PBEsol run on AgGa6Sn in Amm2 finished: density of states within about 0.4 eV of the Fermi level = 0.374 states/eV per atom
HSE06+D3(BJ) run on trigonal TaSn2SSe5 in P3m1, No. 156 finished: computed band gap = 0.00 eV
PBEsol run on Zr3PbC in Cmcm finished: volume = 19.0 Å³ per atom
r2SCAN+rVV10 run on rhombohedral SnSi5C6 in R3, No. 146, -3% strain along [0001], no Poisson relaxation finished: hole mass (harmonic mean over directions) = 0.709 m_e
PBEsol run on rhombohedral Cd6S5Te in R3, No. 146, at 4.5 GPa finished: volume = 24.4 Å³ per atom
SevenNet-l3i5 (machine-learned potential) run on rhombohedral Hg7Se6Te in R3m, No. 160 finished: lowest optical phonon at the zone centre (negative if imaginary) = 12.79 cm⁻¹
HSEsol run on monoclinic LiFeBr2I2 in C2, No. 5, +1.5% biaxial strain parallel to (001), zero out-of-plane strain finished: net magnetic moment = 0.00 μB per atom
TM run on tetragonal BaMg2LaFe in P4/mmm, No. 123 finished: volume = 27.6 Å³ per atom
HSE06 run on orthorhombic MgCdZnHgTe4 in Pmm2, No. 25, uniaxial [010] strain of +2% finished: computed smallest direct gap = 1.453 eV
PBEsol+DMFT run on TaMoNiAl9 in R3 finished: largest lasting moment of a d shell in the paramagnet = 0.091 μB, largest instantaneous moment of a d shell = 1.733 μB, mass enhancement of the quasiparticles = 1.086
MACE-MPA-0 (machine-learned potential) run on U2W in I4/mmm finished: volume = 19.4 Å³ per atom
r2SCAN run on hexagonal Ta3GaC2 in P6_3/mmc, No. 194 finished: volume = 13.2 Å³ per atom